Simulation summary

Calculations on the band of the symmetric stretch of H bonded to B and Si (mixed with the antisymmetric stretch of H bonded to B and Si; one mode per cell) at the reacting site after the step B2H6(g) → BH3* + BH3(g) (at the two atoms of one dimer (bare Si and bare Ge)) on otherwise H-terminated Si(001)-2×1 (2.4 nm² cell) with r2SCAN+rVV10 (remark: the product may have lower forms) yield a harmonic vibrational wavenumber ν̃ of 1719 cm⁻¹ and a harmonic frequency of the deuterated isotopologue (D replacing H) of 1237 cm⁻¹.